Simulation summary

Within r²SCAN+rVV10, C14H14AgClN4O6 in C2/c is found to have an occupation n_2p per N atom of 3.6, an occupied N 2p band center relative to the valence band maximum of -5.41 eV, an occupation n_1s per H atom of 0.7, an occupied H 1s band center relative to the valence band maximum of -6.56 eV, an occupation n_3p per Cl atom of 1.4 and an occupied Cl 3p band center relative to the valence band maximum of -8.39 eV.

CrPtO2 in R-3m was studied in r²SCAN+U, where its electric field gradient Vzz at Cr equals 1.44 ×10²¹ V/m², its EFG asymmetry (Cr) equals 0.26, its absolute value of eQV_zz/h at the chromium nucleus equals 5.23 MHz, its highest nuclear quadrupole resonance frequency of chromium equals 2.64 MHz, its electric field gradient Vzz at O equals 6.40 ×10²¹ V/m² and its EFG asymmetry (O) equals 0.02.

Within DFT (r2SCAN), Ta4VSi3 in I4/mcm is found to have a ratio of absorption cross-section to particle volume for a small sphere suspended in water at wavelengths of 400 to 700 nm of 12 μm²/μm³ and a ratio of absorption cross-section to particle volume for a small sphere suspended in water at wavelengths of 700 to 1350 nm of 4.4 μm²/μm³.

CsCeHgTe3 in Cmcm was studied in r²SCAN+rVV10, where its me* (DOS) equals 0.36 m0, its effective density of states in the conduction band at 300 K equals 5.5e+18 cm^-3, its energy of the next same-spin conduction band above the lowest conduction band equals 0.15 eV, its mh* (DOS) equals 28 m0, its 300 K effective density of valence-band states NV equals 3.8e+21 cm^-3 and its E(VB) − E(VB−1) in the spin channel of the valence-band maximum equals 0.00 eV.

Ga2Ni2Ti in Pmmn was studied in DFT (r2SCAN), where its bare Drude plasma energy equals 3.69 eV, its minimum unscreened ħω_p over polarizations equals 1.72 eV, its energy of the lowest plasmon mode equals 15.54 eV, its solar absorptance αs (opaque) equals 45 %, its T_vis of a 10 nm film equals 23 % and its width of the photon-energy range with hyperbolic dispersion equals 0.00 eV.

Within DFT (r2SCAN), Zr3Rh2PdIn2Al in Amm2 is found to have an average Bader volume per Zr atom of 14.6 Å3, an average Bader volume per Rh atom of 24.4 Å3, an average Bader volume per Pd atom of 23.1 Å3, an average Bader volume per In atom of 20.6 Å3 and an average Bader volume per Al atom of 9.5 Å3.

Li2Sn(OH)6·2H2O in P2_1/c was studied in DFT (r2SCAN), where its formation enthalpy equals -1.36 eV atom⁻¹.

C16H14O6Zn in P2_1 was studied in r²SCAN+rVV10, where its average Bader volume per Zn atom equals 10.4 Å3, its average Bader volume per H atom equals 5.3 Å3, its average Bader volume per C atom equals 9.4 Å3 and its average Bader volume per O atom equals 15.9 Å3.

Within r²SCAN with spin–orbit coupling, C12H12CdI2N2 in C2/c is found to have a spin-splitting energy ΔE (VB) of 0.00 meV, a valence-band spin-splitting constant of 0.00 eV Å, a conduction band spin-splitting energy of 0.00 meV and a conduction band spin splitting parameter αc of 0.00 eV Å.

Within DFT (r2SCAN), ZrTiSb2 in P21 is found to have an average Bader volume per Zr atom of 16.1 Å3, an average Bader volume per Ti atom of 13.0 Å3 and an average Bader volume per Sb atom of 28.1 Å3.

Within r²SCAN+rVV10, RhLa3Te2 in I4/mmm is found to have an imaginary part of the interband dielectric function at 3 eV of 9.4 and an imaginary part of the interband dielectric function at 5 eV of 11.

Within DFT (r2SCAN), Ag2RuSc8 in C2/m is found to have a plasma energy of 1.02 eV, an RMS Fermi velocity of 1.76 ×10⁵ m/s, an electrical resistivity times electron MFP of 91.1 ×10⁻¹⁶ Ω m², a lowest plasma frequency ωp of 0.81 eV, a largest principal value of ωp of 1.12 eV and a best-axis ρλ of 74.4 ×10⁻¹⁶ Ω m².

W3MnK2O12 in R-3m was studied in r²SCAN+U, where its me* (DOS) equals 1.4 m0, its effective density of states in the conduction band at 300 K equals 4.2e+19 cm^-3, its energy of the next same-spin conduction band above the lowest conduction band equals 0.00 eV, its energy separation to the opposite-spin conduction band minimum equals 0.92 eV, its mh* equals 3.1 m0 and its mh* (DOS) equals 7.0 m0.

Within r²SCAN+rVV10, SmAuBi2 in P4/nmm is found to have a DOS(EF) (with SOC) of 0.33 per eV per atom.

NiCu2YSr2O7 in Ima2 was studied in r²SCAN+U, where its volume per atom equals 12.8 Å³ per atom.

SrYAu in P4/nmm was studied in DFT (r2SCAN), where its worst-axis ρ0λ equals 43.2 ×10⁻¹⁶ Ω m² and its degree of transport spin polarisation equals -11 %.